Calculated properties

optB88-vdW//rev-vdW-DF2 gives the reaction AlI4* → AlI3* + I* on Al-terminated D023-ZrAl3(110) (remark: the same calculation in rev-vdW-DF2 missed its lab check; no saddle, as the path falls straight to the products) an energy of the proposed path's top above the adsorbed reactant of 0.11 eV.